Simulation summary

* clean (100)-oriented TiN surface, reaction MoCl5 → MoCl4* + Cl* at a full inhibitor layer of hexanethiol (bound by HexSH → C6H13S* + ½ H2; 5.6 per nm²), less one molecule per cell,, 1.78 nm² supercell, gas pressure 10 Pa: transition-state theory on optB88-vdW//r2SCAN+rVV10 (remark: not checked against measurements; from a constrained structure, not a true saddle; other bonds change too; the inhibitors move aside, over an unknown barrier; the top may be a constrained point on the way into the layer; with estimated vibrations) log10(k_rev/s⁻¹) at 400 °C -7.2
* bare Mo(110), Mo(CO)6 adsorbed on a full inhibitor layer of benzenethiol (bound by PhSH → C6H5S* + ½ H2; 2.0 per nm²), less one molecule per cell,, 1.54 nm² cell, gas at 10 Pa: transition-state theory on r2SCAN+rVV10 (remark: not checked against measurements; the adsorbed molecule has taken so much charge that it has all but reacted; with estimated vibrations) log10 θ_eq of the intact molecule at 250 °C, neglecting reactions 0.0
* Ru(0001) surface covered by a quarter monolayer of oxygen on hcp sites in a (2×2) pattern, tetrakis(tert-butoxo)hafnium adsorbed, supercell area of 1.76 nm²: rev-vdW-DF2//r2SCAN+rVV10 (remark: not checked against measurements; includes a rearrangement of the surface) ΔE_ads for the molecularly adsorbed state (negative = stable) -1.50 eV
* amorphous HfO₂ slab terminated by 6.7 F per nm², reaction [C6H6N]H* + Ru(EtCp)2 → [C6H6N]Ru(EtCp)* + EtCpH (Ru(EtCp)2 = bis(ethylcyclopentadienyl)ruthenium) at a full inhibitor layer of aniline (bound by aniline → aniline*; 3.3 per nm²), less one molecule per cell,, supercell area of 1.19 nm²: optB88-vdW//r2SCAN+rVV10 (remark: not checked against measurements; one patch of a glass that a learned potential made; other bonds change too; the slab has a lower form) reaction energy from the separated reactants to the adsorbed products 0.75 eV, ΔE, separated reactants → separated products 1.83 eV
* bare Cu(111), reaction [C4H9S]* + Ru(chd)(CO)3 → [C4H9S]Ru(chd)(CO)2* + CO (Ru(chd)(CO)3 = tricarbonyl(1,3-cyclohexadiene)ruthenium) at a full inhibitor layer of butanethiol (bound by BuSH → C4H9S* + ½ H2; 6.1 per nm²), 1.48 nm² cell, gas at 10 Pa: transition-state theory on r2SCAN+rVV10 (remark: not checked against measurements; from a constrained structure, not a true saddle; the final products' energy is unknown; with estimated vibrations) log₁₀ of the net reaction rate per surface site (s⁻¹) at 150 °C, side reactions ignored -86.0, log₁₀ of the net reaction rate per surface site (s⁻¹) at 250 °C, side reactions ignored -69.9, log₁₀ of the net reaction rate per surface site (s⁻¹) at 350 °C, side reactions ignored -58.9
* bare W(110), reaction [C3H2N2]H* + Hf(NMe2)4 → [C3H2N2]Hf(NMe2)3* + HNMe2 (Hf(NMe2)4 = tetrakis(dimethylamido)hafnium) at a full inhibitor layer of imidazole (bound by imidazole → C3H3N2* + ½ H2; 6.1 per nm²), 1.48 nm² cell, gas at 10 Pa: transition-state theory on optB88-vdW//r2SCAN+rVV10 (remark: not checked against measurements; with estimated vibrations) log₁₀ of the net reaction rate per surface site (s⁻¹) at 150 °C, side reactions ignored -12.3, log₁₀ of the net reaction rate per surface site (s⁻¹) at 250 °C, side reactions ignored -11.3, log₁₀ of the net reaction rate per surface site (s⁻¹) at 350 °C, side reactions ignored -10.5
* amorphous SiO2 with 4.1 OH per nm², reaction O-H* + Mn(iPr-amd)2 → O-Mn(iPr-amd)* + HiPr-amd (Mn(iPr-amd)2 = bis(N,N'-diisopropylacetamidinato)manganese) at a full inhibitor layer of (dimethylamino)trimethylsilane (bound by SiMe3(NMe2) + H* → SiC3H9* + C2H7N; 2.8 per nm²), 1.45 nm² cell: optB88-vdW//r2SCAN+rVV10 (remark: not checked against measurements; one patch of a glass that a learned potential made; the slab has a lower form) reaction energy from the separated reactants to the adsorbed products 0.77 eV, ΔE, separated reactants → separated products 0.30 eV
* β-Si3N4(0001) with 6.0 Cl and 6.0 NH per nm², reaction Ru(dmbd)(CO)3 → Ru(dmbd)(CO)2* + CO (Ru(dmbd)(CO)3 = tricarbonyl(2,3-dimethylbutadiene)ruthenium), 1.50 nm² cell: r2SCAN+rVV10 QTAIM charge of the reacting Cl atom at the transition state -0.79 e, QTAIM charge of the reacting Ru atom at the transition state 0.80 e, QTAIM charge of the reacting C atom at the transition state 1.12 e
* Si(100)-(2×1), with one NH2 and one H on each dimer, and every NH2 on the same side of the row, HfCl4 adsorbed, 1.18 nm² cell, gas at 10 Pa: transition-state theory on ωB97M-V//r2SCAN+rVV10 (remark: not checked against measurements) log10 θ_eq of the intact molecule at 250 °C, neglecting reactions 0.0
* hydroxylated wurtzite ZnO(0001), with 5.6 bridging OH per nm², reaction Ru(tmm)(CO)3 → Ru(tmm)(CO)2* + CO (Ru(tmm)(CO)3 = tricarbonyl(trimethylenemethane)ruthenium) at a full inhibitor layer of (dimethylamino)trimethylsilane (bound by SiMe3(NMe2) + H* → SiC3H9* + C2H7N; 2.8 per nm²), 1.44 nm² cell, gas at 10 Pa: transition-state theory on optB88-vdW//r2SCAN+rVV10 (remark: not checked against measurements; a structure isn't fully relaxed; from a constrained structure, not a true saddle; the final products' energy is unknown; the polar slab has an unscreened field; with estimated vibrations) log₁₀ of the net reaction rate per surface site (s⁻¹) at 150 °C, side reactions ignored -36.6, log₁₀ of the net reaction rate per surface site (s⁻¹) at 250 °C, side reactions ignored -29.9, log₁₀ of the net reaction rate per surface site (s⁻¹) at 350 °C, side reactions ignored -25.2
* clean amorphous Al₂O₃, reaction Mo(PhEt)2 → Mo(PhEt)* + PhEt (Mo(PhEt)2 = bis(ethylbenzene)molybdenum), 1.11 nm² supercell, gas pressure 10 Pa: transition-state theory on HSE06-D3(BJ)//r2SCAN+rVV10 (remark: r2SCAN+rVV10 missed its lab check on sticking probabilities; a lower path may exist; crowded by its periodic images; from a constrained structure, not a true saddle; includes a rearrangement of the surface; one patch of a glass that a learned potential made; with estimated vibrations) log₁₀ of the net reaction rate per surface site (s⁻¹) at 150 °C, side reactions ignored -4.1, log₁₀ of the net reaction rate per surface site (s⁻¹) at 250 °C, side reactions ignored -1.2, log₁₀ of the net reaction rate per surface site (s⁻¹) at 350 °C, side reactions ignored -0.2, log₁₀ of the net reaction rate per surface site (s⁻¹) at 450 °C, side reactions ignored -0.6
* hydroxylated m-ZrO₂(1̄11) surface (4.5 bridging OH/nm²), reaction O-H* + MoO2(acac)2 → O-MoO(OH)(acac)2* (MoO2(acac)2 = bis(acetylacetonato)dioxomolybdenum), supercell area of 1.33 nm²: optB88-vdW//r2SCAN+rVV10 (remark: r2SCAN+rVV10 missed its lab check on barriers; crowded by its periodic images; includes a rearrangement of the surface) transition-state energy relative to the adsorbed state 1.35 eV
* amorphous-like RuO₂ layer on Ru(0001) with 3.8 surface OH per nm² (modelling Ru's native oxide), inhibitor layer of pyridine (bound by pyridine → pyridine*), 0.6 molecules per nm² in a 1.57 nm² surface cell: r2SCAN+rVV10 (remark: one patch of a glass that a learned potential made) θ_vdW 0.16, largest opening diameter 9.9 Å, mean z_top of the molecules above the surface 4.6 Å
* amorphous MoO₃ slab with a surface OH density of 4.1 per nm², modeling the native oxide on molybdenum, reaction Ru(EtCp)2 → C14H17Ru* + H* (by C-H scission; Ru(EtCp)2 = bis(ethylcyclopentadienyl)ruthenium) at a full inhibitor layer of ethanol (bound by EtOH + OH* → C2H5O* + H2O; 3.4 per nm²), less one molecule per cell,, supercell area of 1.46 nm²: r2SCAN+rVV10 (remark: not checked against measurements; from a constrained structure, not a true saddle; its electronic state is in doubt; one patch of a glass that a learned potential made; the adsorbed precursor is ionized, so this holds only at about one per cell) transition-state energy relative to the adsorbed state 1.35 eV
* bare TaN(100), cubic phase, distorted, tricarbonyl(cycloheptatriene)molybdenum adsorbed, supercell area of 1.54 nm²: RPBE//r2SCAN+rVV10 (remark: not checked against measurements; a structure isn't fully relaxed; its electronic state is in doubt; the adsorbed molecule has a nearly broken bond; the ideal slab's distortion is peculiar to this cell) ΔE_ads for the molecularly adsorbed state (negative = stable) -0.89 eV